Computed values

LiH2C5O4 (P-1), neutral Li vacancy, Li-rich
functional: DFT-r2SCAN
ΔE$_{f}$ without atomic relaxation: 6.13 eV
ΔM$_{net}$: 1 Bohr magnetons

Ag3VSe2S2 (Cmm2), (110) surface, ending in half a plane of Ag over Se
functional: r²SCAN+rVV10
empty surface state depth below E$_{C}$: 0.25 eV
average surface stress (f$_{xx}$ + f$_{yy}$)/2 (positive in tension): 0.2 N/m

VS (P6$_{3}$/mmc), (21-30) surface plane, outermost layer S, subsurface 2 V, S and S
functional: DFT-r2SCAN
filled surface-state position with respect to the VB maximum: 0.17 eV
empty surface state depth below E$_{C}$: 0.45 eV
average surface stress (f$_{xx}$ + f$_{yy}$)/2 (positive in tension): 0.1 N/m

Ti5TaC4 (C2/m), (100) surface, ending in Ti2C over TiTaC2
functional: DFT-r2SCAN
outward displacement of the outermost Ti atoms relative to the slab centre: -0.06 Å
outward displacement of the outermost C atoms relative to the slab centre: 0.05 Å

coloradoite (HgTe), (111) surface plane, outermost layer Te, subsurface Hg and, on the other side, outermost layer Hg, subsurface Te
functional: r²SCAN+rVV10
surface energy γ̄ (mean of top and bottom surfaces): 0.58 J m-2
mean direction-averaged surface stress (tensile positive): -0.7 N/m

VCrB$_{3}$ (Cmcm), (131) surface plane, outermost layer B, subsurface CrB$_{2}$
functional: DFT-r2SCAN
surface energy: 2.55 J m-2

pekovite (SrSi$_{2}$B$_{2}$O$_{8}$), (100) surface plane, outermost layer O (out of 3 O), subsurface 2 B, 2 O (out of 3 O), 2 O, Sr, 2 O, 2 Si, O, O, 2 Si, 2 O, Sr, 2 O and 3 O, from the bulk band edges
functional: DFT-r2SCAN
ionization energy: 7.06 eV

Bi10O12(SeO4)3 (C2), interstitial O
functional: DD-RSH-CAM
donor level (+1/0) above E$_{v}$: 1.72 eV
donor level (+1/0) below E$_{c}$: 3.10 eV
transition level (0/-2) above E$_{v}$: 2.30 eV
transition level (0/-2) below E$_{c}$: 2.52 eV

BeCN$_{2}$ (I-4m2), sulfur replacing nitrogen (S$_{N}$)
functional: r²SCAN with HSE06 band edges
transition level (+1/-1) above E$_{v}$: 2.21 eV
transition level (+1/-1) below E$_{c}$: 2.79 eV
double acceptor level (-1/-2) above E$_{v}$: 4.35 eV
double acceptor level (-1/-2) below E$_{c}$: 0.66 eV

SrCuTe0.733S0.267F (P4/nmm), random alloy
functional: DFT-r2SCAN
ΔH$_{f}$: -2.16 eV/atom

AgScS$_{2}$ (P-3m1), silver-site vacancy (V$_{Ag}$), in the growth that favours it most
functional: r²SCAN with HSE06 band edges
charge-state 0 formation energy (E$_{F}$ at the VB maximum): 0.74 eV
charge-state -1 formation energy (E$_{F}$ at the VB maximum): 0.75 eV

PbVO$_{3}$Cl (Pnma)
functional: r²SCAN+rVV10
exfoliation energy: 38.6 meV Å⁻²
energy per atom required to isolate a layer from the bulk: 120 meV atom⁻¹
interlayer binding energy without relaxation of the isolated layer: 47.3 meV Å⁻²

Y$_{6}$MoO$_{12}$ (R-3), interstitial hydrogen atom (H$_{i}$)
functional: DFT-HSE06
remark: further charges may be stable
donor level (+1/0) above E$_{v}$: 2.92 eV
donor level (+1/0) below E$_{c}$: 0.93 eV

GaAl7N8 (Cm), Mg on Al's site, site 2a at 0.09 0 0.67, in the growth that favours it most
functional: r²SCAN with HSE06 band edges
remark: further charges may be stable
charge-state 0 formation energy (E$_{F}$ at the VB maximum): 2.12 eV
charge-state -1 formation energy (E$_{F}$ at the VB maximum): 3.15 eV

PrZnSbO (P4/nmm), (001) surface plane, outermost layer half a layer of Zn, subsurface Sb
functional: DFT-r2SCAN
remark: 4f levels left out
average surface stress (f$_{xx}$ + f$_{yy}$)/2 (positive in tension): -0.3 N/m

stannite Cu$_{2}$ZnSiS$_{4}$, antisite silicon on the zinc sublattice (Si$_{Zn}$)
functional: r²SCAN with HSE06 band edges
no. of unpaired e⁻ (charge +2): 0.00
no. of unpaired e⁻ (charge +1): 1
no. of unpaired e⁻ (charge 0): 0.00
no. of unpaired e⁻ (charge -1): 1